DFT results

bare GaN(10-10), surface Ga atom (bonded to H and 3 N; 0.1 Å above the adsorbate-free surface's top heavy atom; one of 2 alike) beside reacted Si2H6 (split into H4Si2 (on N) and 2 × H (on Ga)), coverage 1.01 per nm²; PBEsol ΔSCF on r²SCAN+rVV10 geometries (remark: its lab check passed, but had no case like this; other products may be lower); EB(Ga 2p3/2) − EB(substrate Ga 2p3/2) 0.33 eV